Simulation summary

crystal, space group, case, theory, remark, total spin magnetic moment of the cell [Bohr magnetons]
triclinic Cu3V2O8 (copper(II) orthovanadate), P-1, "Ge on the vanadium site (Ge_V), 1 in every 4 substituted", r²SCAN, doubtful: two programs disagree under PBEsol, 5